{"formula": "bare β-Si3N4 (0001) surface", "case": "surface N atom (bonded to 2 Si, and to Si of the adsorbate; 0.1 Å below the adsorbate-free surface's top heavy atom) beside reacted SiH(NMe2)3 (split into C6H18N3Si (on N and Si) and H (on N)), at a coverage of 0.67/nm²", "xc": "r2SCAN+rVV10", "remark": "the surface is metastable, as it has a lower form; other products may be lower", "smallest bond length d(N–Si) [Å]": 1.73, "d_max(N–Si) [Å]": 1.80, "N–Si bond length to the adsorbate [Å]": 1.82}
{"formula": "decomposition of *(CH3)2NNH2 to *N(CH3)2 and *NH2 on CO-modified Mo(110) (CO coverage 10.7 nm⁻²)", "case": "1.12 nm² surface supercell", "xc": "RPBE//rev-vdW-DF2", "remark": "the reactant is unbound in this method, so this means little", "barrier height from the adsorbed reactant to the transition state [eV]": 0.99}
{"formula": "the reaction AlH(CH3)2* → Al(CH3)2* + H* on Al/Ni-terminated NiAl(110) precovered with 22.4 Ni per nm²", "case": "0.94 nm² cell", "xc": "optB88-vdW//rev-vdW-DF2", "remark": "the same calculation in rev-vdW-DF2 missed its lab check on clean surfaces' barriers; the surface itself rearranges; the program warned about an electronic state; the layer rearranges into a higher form than its reference, and a lower one may exist; an adsorbed state may be short-lived; it may split as it lands", "barrier height from the adsorbed reactant to the transition state [eV]": 0.28}
{"formula": "β-gallium(III) oxide", "case": "S-S pair (S_O–S_O), most stable geometry for each charge state", "xc": "DFT (r2SCAN)", "remark": "the pair may not be bound; not checked against measurements", "lowest principal value of the force dipole tensor at defect charge q = 0 (positive when it dilates the crystal) [eV]": 19.5, "intermediate eigenvalue of the elastic dipole tensor in charge state 0 (positive for lattice expansion) [eV]": 25.0, "P_1 in the 0 charge state (elastic dipole principal values ordered P_1 ≥ P_2 ≥ P_3, positive for dilatation of the crystal) [eV]": 35.5}
{"formula": "α-Al2O3", "sg": "R-3c", "case": "N on O's site next to a vacancy of O, net spin 0 μB at charge +1 and 1 μB at charge 0", "xc": "DD-r2SCAN", "remark": "such barriers missed their lab check, and real ones can be far lower", "classical thermal barrier for electron capture from the 1D configuration-coordinate model, starting charge state +1 [eV]": 2.09, "activation barrier for capture of an electron at charge +1, Marcus model [eV]": 1.81, "classical barrier to hole trapping by the defect in charge state 0, from configuration-coordinate curves [eV]": 2.35, "activation barrier for capture of a hole at charge 0, Marcus model [eV]": 2.02}
{"formula": "hafnia", "sg": "Pca21", "case": "vacancy-Zr pair (V_O–Zr_Hf), charge +1, spin 1/2, on the O site with 3 Hf at a mean 2.10 Å, about C1 symmetry, nucleus: Zr with 6 O at 2.11 to 2.21 Å, part of the defect and with the most spin", "xc": "PBEsol on HSE06 geometries", "remark": "the electron may be partly the host's own; the isotropic part lacks core polarization", "anisotropic component (A∥ − A_iso)/2 of the ⁹¹Zr hyperfine tensor [MHz]": -15.0}
{"formula": "t-Hf0.5Zr0.5O2:Ca (P42/nmc) with 6.25% Ca on the cation sublattice and 3.12% charge-compensating V_O on the O sublattice", "case": "polar-phase (001) in-plane lattice, ε_∥ = +2%, this phase in its lowest-energy epitaxial orientation, single quasirandom Hf15Zr15Ca2O62 supercell", "xc": "HSE06 on r2SCAN+rVV10 geometries", "remark": "the same calculation in r2SCAN+rVV10 missed its lab check; the tetragonal cell is distorted, and is tetragonal only on average", "total energy relative to the ferroelectric orthorhombic (Pca2_1) film [meV per formula unit]": -2.2}
{"formula": "quartz (silica)", "sg": "P3221", "case": "Zr-S pair (Zr_Si–S_O), charge +3, spin 1/2, about C1 symmetry, nucleus: O with 2 Si at 1.62 to 1.63 Å, 2.77 Å from the atom with the most spin", "xc": "r2SCAN on HSE06 geometries", "remark": "in a test radical the isotropic part was over 25% off the all-electron value", "isotropic hyperfine parameter a for ¹⁷O [MHz]": -22.4, "¹⁷O anisotropic HFCC A_aniso (A∥ = A_iso + 2A_aniso) [MHz]": -7.19}
{"formula": "an As dangling bond (backed by one As, one Ga and one In) with added NH2 near the interface of Al2O3 on As-terminated In0.5Ga0.5As(001)", "case": "0.9 Å into the In0.5Ga0.5As from interface 1, the upper As-terminated (001) face of In0.5Ga0.5As against Al2O3", "xc": "HISS", "remark": "one site in one model; the carrier is trapped on other atoms nearby; the site was built around H, so may be tight; a lower structure may be missing; the passivant also bonds to other atoms; its depth differs with its charge; not checked against measurements", "NH2 binding energy (positive = bound) vs. the free radical, charge state 0 before and after [eV]": 2.85, "ΔE_b (positive if bound) relative to a free NH2 radical for E_F = E_VBM(In0.5Ga0.5As) [eV]": 2.85}
{"formula": "the reaction Hf(NH3)I4* → HfI4* + NH3* on Hf/N-terminated HfN(100)", "xc": "RPBE//rev-vdW-DF2", "remark": "only an estimate, as no saddle converged", "barrier height from the adsorbed reactant to the transition state [eV]": 0.62}
{"formula": "migration of atomic oxygen out toward the stepped (211) face of rhodium", "case": "least strongly bound atom of the O adlayer (5.6 nm⁻², 4 per cell), from its lowest-energy site within 2.15 Å below the surface to its lowest-energy adsorption site, other adatoms remaining on the surface", "xc": "rev-vdW-DF2 + harmonic transition-state theory", "remark": "not checked against measurements", "base-10 logarithm of the rate constant in s⁻¹ at 200 °C": 8.5, "base-10 logarithm of the rate constant in s⁻¹ at 300 °C": 9.3, "base-10 logarithm of the rate constant in s⁻¹ at 400 °C": 9.9}
{"formula": "decomposition of HCOOH* into CHOH* and O* over Ru(0001) with MeCp preadsorbed at 1.9 × 10¹⁴ cm⁻²", "case": "1.59 nm² surface supercell", "xc": "harmonic transition-state theory on r2SCAN+rVV10//rev-vdW-DF2", "remark": "the same calculation in rev-vdW-DF2 missed its lab check on clean surfaces' barriers; any barrier to entering the layer is left out", "log10 of the reactive sticking probability at 300 °C, assuming no blocking by the layer": -2.2}
{"formula": "Nb_Ti at the 180° domain wall parallel to (100) in the tetragonal phase of BaTiO3", "case": "a and b fixed to the SrTiO3 lattice, q = +1, defect site (0.5, 0.5, 0.5) in the paraelectric reference cell, 65 Å² of wall per defect, wall kept planar as it moves", "xc": "PBEsol on r2SCAN+rVV10 geometries", "remark": "not checked against measurements; uncorrected for its images' field, which can attract the wall", "migration barrier for the domain-wall step through the defect, easier direction [eV]": 0.257, "activation energy for the domain wall to step through the defect (harder direction) [eV]": 0.258}
{"formula": "Cu(hfac)(vtms) adsorbed on Al-terminated θ-CuAl2(001) precovered with 13.7 H per nm²", "case": "1.83 nm² cell, hfac: hexafluoroacetylacetonate, vtms: vinyltrimethylsilane, SiC5H12", "xc": "r2SCAN+rVV10//rev-vdW-DF2", "remark": "the same calculation in rev-vdW-DF2 missed its lab check on clean surfaces; the surface itself rearranges; the layer rearranges into a higher form than its reference, and a lower one may exist; it may split as it lands; may include a further rebuilding of the surface", "E_ad (negative = bound) [eV]": -2.70}
{"formula": "an O vacancy near the interface of SiO2 on Si(001) (model 3)", "case": "0.1 Å into the amorphous SiO2 from interface 1, total charge +1, reaction: Si-H-Si → Si-Si + H on a nearby anion", "xc": "DFT (r2SCAN)", "remark": "one path at one site in one model; more than one step, with one saddle converged; not checked against measurements", "E_TS − E_IS [eV]": 1.87, "reverse reaction barrier [eV]": 1.07}
{"formula": "4H-silicon carbide", "case": "Ge-F pair (Ge_Si–F_C), 4H polytype, charge -1, on the C site with 4 Si at 1.88 to 1.90 Å and the Si site with 4 C at 1.88 to 1.89 Å, atom: F with 1 Si at 1.64 Å, part of the defect", "xc": "PBEsol ΔSCF on r2SCAN geometries", "remark": "such values missed their lab check, which had only other elements", "F 1s core-level shift with respect to F_C in the +1 charge state [eV]": -1.75}
{"formula": "ordered Ga0.75Al0.25P", "sg": "P-43m", "case": "Sn incorporated on the P sublattice, ordered phase of the alloy", "xc": "DFT (r2SCAN)", "remark": "the spin is unsure", "number of unpaired spins in charge state +1": 2, "number of unpaired spins in charge state 0": 1, "number of unpaired spins in charge state -1": 0.0, "local magnetic moment on the Sn atom in charge state +1, within its PAW sphere [μB]": 0.45, "local magnetic moment on the Sn atom in charge state 0, within its PAW sphere [μB]": 0.23}
{"formula": "Si3Ge (space group P-4m2) in which Cd replaces 2.08% of the Si atoms (7.5×10²⁰ cm⁻³)", "case": "chemically ordered alloy, neutral supercell dopants, site coordinated by 2 Si + 2 Ge, host r2SCAN lattice constants, mm2 site symmetry, SOC neglected", "xc": "HSE06 on r2SCAN geometries", "remark": "this method missed its lab check; another form is close in energy, and other methods may prefer it", "calculated change in E_g on adding as many holes to the undoped host in jellium [eV]": -0.019, "optical mass of the pristine host at the same hole density with compensating jellium [m₀]": 0.371, "unscreened free-carrier plasma energy of the dopant-free host under p-type jellium doping to the same carrier concentration [eV]": 2.37}
{"formula": "homogeneous gas reaction SiCl(CH3)3 + OH → SiCl(CH2)(CH3)2 + H2O (abstraction route)", "xc": "transition-state theory with Eckart tunneling on PW6B95-D3(BJ)//ωB97X-D3(BJ)", "log10 k_HPL at 100 °C (k in cm³/molecule/s)": -11.7, "log10 k_HPL at 200 °C (k in cm³/molecule/s)": -11.9, "log10 k_HPL at 300 °C (k in cm³/molecule/s)": -11.9, "log10 k_HPL at 400 °C (k in cm³/molecule/s)": -11.9}
{"formula": "Be atom inserted into amorphous W50Si20N30", "case": "initial guess: largest voids, structure relaxed, mean across sites", "xc": "RPBE on r2SCAN geometries", "remark": "not checked against measurements; a learned potential made the glass", "insertion energy relative to bulk Be [eV]": -0.31}
{"formula": "gaseous W(O)Me", "case": "name: methyloxotungsten", "xc": "G0W0@ωB97X-D3(BJ)//ωB97X-D3(BJ)", "remark": "not checked against measurements", "binding energy of occupied level 1, counted from the highest, with levels of like energy grouped [eV]": 7.9, "binding energy of occupied level 2, counted from the highest, with levels of like energy grouped [eV]": 8.8, "binding energy of occupied level 3, counted from the highest, with levels of like energy grouped [eV]": 9.2, "binding energy of occupied level 4, counted from the highest, with levels of like energy grouped [eV]": 10.5, "binding energy of occupied level 5, counted from the highest, with levels of like energy grouped [eV]": 11.0, "binding energy of occupied level 6, counted from the highest, with levels of like energy grouped [eV]": 12.6}
{"formula": "low-density a-InGaZnO4 model with ρ = 5.53 g·cm⁻³", "case": "O atom (neighbours Ga at 1.88 Å (which has 4 O), Ga at 1.91 Å (4 O), Zn at 2.06 Å (4 O), Zn at 2.40 Å (4 O); 2.29 Å from the defect) at an O vacancy (charge 0; the missing O was bonded to 1 In, 1 Ga and 1 Zn; nearest metals Zn at 2.2 Å, In at 2.2 Å, Ga at 2.6 Å, Zn at 3.2 Å and Zn at 3.3 Å), broadening width 1 eV, energies corrected to reproduce the experimental peak in ZnO", "xc": "LAK with a full core hole on r2SCAN geometries", "remark": "such values missed their lab check; a learned potential made the glass; it may ionize in a larger cell", "O K-edge absorption onset at a cross section of 0.25 Mb [eV]": 532.63, "E_centroid (O K-edge XAS, 528–548 eV) [eV]": 538.28, "X-ray absorption peak energy E_p (O K edge, 1st of 2 peaks) [eV]": 534.3, "position of the 2nd of 2 oxygen K-edge absorption peaks [eV]": 546.2}
{"formula": "diamond cubic Si", "sg": "Fd-3m", "case": "Au on Si's site next to S on Si's site, net spin 2 μB at charge +1 and 1 μB at charge 0", "xc": "hybrid DFT (HSE06)", "remark": "the spin is unsure; such energies were too low in their lab check", "vertical transition energy for radiative electron capture, initial charge state +1 [eV]": 0.47, "E_abs for electron photoemission to the conduction band from q = 0 (vertical) [eV]": 0.79, "vertical transition energy for radiative hole capture, initial charge state 0 [eV]": 0.35, "vertical optical ionization energy, hole to the valence band, initial charge state +1 [eV]": 0.67}
{"formula": "Cr(C6H6)(g) dissociating to Cr(g) and C6H6(g)", "xc": "CCSD(T)//ωB97X-D3(BJ)", "remark": "not checked against measurements", "bond strength (BDE, 0 K) [eV]": 0.31}
{"formula": "reaction Ru(Me-amd)2(CO)2* → Ru(Me-amd)(CO)2* + Me-amd* on Al-terminated RuAl(100) precovered with 2.5 CH3 per nm²", "case": "1.61 nm² cell, Me-amd: N,N'-dimethylacetamidinate", "xc": "RPBE//rev-vdW-DF2", "remark": "the barrier may be far too high, as the path may not begin at the reactant's lowest pose; any barrier to entering the layer is left out; DFT didn't follow the whole path", "apparent activation barrier, referenced to the gas-phase reactant [eV]": 0.38}
{"formula": "Pt", "sg": "Fm-3m", "case": "Br migration by the interstitial mechanism, under 1 bar of Br2, as if the solution stayed dilute and no compound formed", "xc": "r2SCAN+rVV10 + harmonic transition-state theory on rescaled r2SCAN geometries and vibrations", "remark": "not checked against measurements; run without spin, though r2SCAN would give the crystal moments; the small cell strains the interstitial, raising its energy; the small cell strains the saddle, raising its energy", "log10 permeability in atoms/(m·s) at 100 °C": -81.2, "log10 permeability in atoms/(m·s) at 400 °C": -37.3, "log10 permeability in atoms/(m·s) at 800 °C": -16.8}
{"formula": "adsorbate-free Ge(100) with tilted dimers in a p(2×2) arrangement", "case": "band of the antisymmetric C-H stretch of CH3 bonded to N (the higher in wavenumber of 2 such; 6 modes per cell) at the reacting site after the step Hf(NEtMe)4 → Hf(NEtMe)3* + NEtMe*, 1.3 nm² supercell", "xc": "DFT (PBEsol)", "remark": "not checked against measurements; another conformer than in r2SCAN+rVV10; the product may have lower forms", "per-cell infrared absorption intensity for light polarized normal to the surface [km/mol]": 16}
{"formula": "Ta at the Σ7 (321) symmetric tilt boundary with a [-111] tilt axis in fcc copper", "case": "Cu-site substitution, solute areal density 4.18 nm⁻²", "xc": "DFT (r2SCAN)", "smallest distance between an tantalum atom and any copper atom [Å]": 2.60, "net atomic charge of the Ta solute from Bader analysis [e]": 1.26, "additional expansion perpendicular to the boundary plane vs. the clean boundary [Å]": 0.04}
{"formula": "ordered Mg0.5Zn0.5Se", "sg": "P-4m2", "case": "Ca incorporated on the Zn sublattice, ordered phase of the alloy", "xc": "hybrid DFT (HSE06)", "stable dopant charge state q (the only one) [e]": 0.00}
{"formula": "an O vacancy with 2 N in place of 2 O beside it near the interface of orthorhombic Hf0.5Zr0.5O2(100) on amorphous Al2O3", "case": "0.0 Å into the amorphous Al2O3 from interface 1", "xc": "hybrid DFT (HSE06)", "remark": "one site in one model; involves a charge at which two N have bonded as N2 or its anion; the defect moves or rebonds away from this site; includes a wider rearrangement of the stack; this method missed its lab check", "(+2/0) charge transition level above the VBM of orthorhombic Hf0.5Zr0.5O2 [eV]": 3.51}
{"formula": "amorphous gallium zinc oxide with an atomic Ga:Zn ratio of 5:1", "case": "O atom (bonded to 3 Ga at 1.82 to 2.12 Å), pristine structure from quench run 5", "xc": "DFT (r2SCAN)", "remark": "such values missed their lab check; a learned potential made the glass", "C_Q (e²qQ/h) of ¹⁷O [MHz]": 5.29, "asymmetry parameter η of the electric field gradient tensor": 0.26}
{"formula": "Ga-for-Ta substitution in amorphous Ta4N", "case": "average over sites", "xc": "RPBE on r2SCAN geometries", "remark": "not checked against measurements; a learned potential made the glass", "E_sub (vs. bulk Ga and bulk Ta) [eV]": 0.55}